At the r2SCAN level, SrMgAl2Ge2 [P-3m1] shows a density of 3.984 g/cm^3, an average nearest-neighbor distance ⟨dNN⟩ of 2.802 Å, an a of 4.592 Å, a lattice parameter c of 7.102 Å and a mean distance d_avg of the 3 nearest atoms from the Al site of 2.679 Å.